DFT results

compound  space group  theory  cell volume per atom [A^3/atom]
Ga3SiAs3  R3  r²SCAN  22